Computed values

At the MGGAC level, tetragonal Ca2 O4 Zr1 in I4/mmm shows a harmonic mean of the directional hole effective masses of 1.445 m_0.
According to r2SCAN, Ca4RuO6 in R-3c has a cell volume per atom of 13 Å3/atom.
According to r2SCAN, tetragonal Co5 Mg1 V4 in P4/mmm has a cell volume per atom of 12 Å3/atom.
At the BEEF-vdW level, Sc2Se3 in Fddd (+1.5% uniaxial strain along [001]) (remark: doubtful) shows a CBM effective mass of 0.48 m_0.
At the r2SCAN level, tetragonal La2 O4 Pt1 in I4/mmm shows a volumetric mass density of 8.398 g/cm^3, a mean nearest-neighbour (NN) spacing of 2.084 angstrom, a cell parameter a of 3.928 angstrom, a lattice parameter c of 13.76 angstrom and a ⟨d⟩ from the Pt site to its 4 NNs of 1.964 angstrom.
At the PBEsol level, orthorhombic Li1 Na1 O6 Ta2 in Amm2 (remark: doubtful) shows a harmonic mean of the directional hole effective masses of 1.651 m_0.
According to r2SCAN, tetragonal Hf1 N5 Ti4 in I4/mmm has a cell parameter a of 3.045 angstrom, a lattice parameter c of 21.56 angstrom, a volumetric mass density of 7.309 g/cm^3 and a mean nearest-neighbour (NN) spacing of 2.100 angstrom.
At the PBEsol level, monoclinic C2 Nb1 Ta3 in C2/m ((001) in-plane biaxial strain of -1.5%) shows a cell volume per atom of 13 Å3/atom.
According to PBEsol, orthorhombic B4 Cu2 Mo1 in Immm has an average DOS within approximately ±0.2 eV of the Fermi level of 0.562 states/eV per atom.
At the TASK level, rhombohedral Al2 S5 Se1 Zn3 in R3 shows an absorption edge at α = 10 μm⁻¹ of 4.963 eV, an optical reflectivity at a wavelength of 589 nm of 13.58 %, an index of refraction at 589 nm of 2.167, an optical extinction coefficient at a wavelength of 589 nm of 0.000, an index of refraction at 193 nm of 2.961 and an optical extinction coefficient at a wavelength of 193 nm of 1.069.
According to r2SCAN, hexagonal Ca1 Pd1 Sb1 in P6₃/mmc has a ΔE_f of -1.0 eV/atom.
According to RPA@r2SCAN, trigonal Hf1 S1 Ta1 Te3 in P3m1 has a ΔE_f of -0.8 eV/atom.
At the SevenNet-l3i5 (machine-learned potential) level, tetragonal Co8 Mo1 W3 in P4̄m2 shows a ΔE_f of -0.1 eV/atom.
At the BLYP level, monoclinic Bi1 Ca2 Mg2 P2 Sb1 Sr2 in Cm shows a harmonic mean of the directional hole effective masses of 0.380 m_0.
At the rev-vdW-DF2 level, trigonal S2 Se4 Sn2 Ta1 in P3m1 shows a cell volume per atom of 24 Å3/atom.
At the PBEsol level, rhombohedral Cl6 Na2 Os1 in R3̄ ((0001) in-plane biaxial strain of -1.5%) shows a maximum local spin moment of 1.459 μ_B.
At the MACE-MPA-0 (machine-learned potential) level, orthorhombic Cu2 Li1 S3 Se1 Ta1 in Imm2 shows a polycrystalline transverse sound velocity of 1.790 km/s and a θ_D^el of 204.3 K.
At the LDA level, orthorhombic Hf1 Mo1 O8 Ti1 Zr1 in P222 (uniaxial strain ∥ [010]: +1.6%) shows a calculated VBM–CBM gap of 0.0 eV.
At the r2SCAN level, W4MoN5 in P-6m2 (-1.5% biaxial strain in the (11-20) plane) shows an average DOS within approximately ±0.2 eV of the Fermi level of 0.521 states/eV per atom and an avg. in-plane stress (+ = tension) of -12.60 GPa.
At the PBEsol+DMFT level, tetragonal Cs1 Na2 Nb1 Se4 in I4̄2m shows a largest long-lived d-shell local moment in the paramagnetic state of 0.000 μ_B and a largest instantaneous d-electron local moment of 1.657 μ_B.
According to HSE06, rhombohedral Co1 P4 Rh3 S4 in R3 has a cell volume per atom of 14 Å3/atom.
According to PBEsol+DMFT, trigonal Nb3 S5 Te1 in P31m has a calculated VBM–CBM gap of 0.0 eV.
According to LDA, triclinic C₃₄H₅₄S₂ in P1̄ has a harmonic mean of the directional hole effective masses of 3.567 m_0.
At the LDA level, orthorhombic Au3 Mn2 Zn1 in Cmmm shows a net magnetic moment μ of 0.0 μ_B/atom.
At the PBEsol level, Al8C2S7O in Cm (-1.5% biaxial strain in the (010) plane) shows a CBM effective mass of 0.32 m_0.
According to r2SCAN, orthorhombic S3 Sn4 Te1 in Cmmm (P = 4 GPa) has a distance from Te to its farthest first-shell neighbor of 3.022 angstrom and a volumetric change of -6.442 %.
According to HSE06, monoclinic As3 Mo2 in C2/m (uniaxial ε_[001] = +2%, ε_⊥ = 0) has an average DOS within approximately ±0.2 eV of the Fermi level of 0.243 states/eV per atom.
According to TASK, orthorhombic O6 S1 Sb2 in Ccce (at the lattice parameters of Sb₂SeO₆) has a harmonic mean of the directional hole effective masses of 1.390 m_0 and a median optical excitation energy of 7.217 eV.
According to PBEsol, trigonal Ac1 Li3 Sb2 in P3̄m1 has a cell parameter a of 4.655 angstrom, a lattice parameter c of 7.575 angstrom, a volumetric mass density of 5.739 g/cm^3 and a mean nearest-neighbour (NN) spacing of 2.895 angstrom.
At the PBEsol level, TiSn2O6 in P-31m (P-31m order with 33% unlike pairs) shows a ΔE_f of -2.1 eV/atom.
According to evGW@r2SCAN, cubic cesium silicofluoride in Fm3̄m has a calculated smallest direct gap of 12.36 eV.
At the BEEF-vdW level, tetragonal Al3 Ni4 Ti1 in I4/mmm shows an average DOS within approximately ±0.2 eV of the Fermi level of 0.446 states/eV per atom.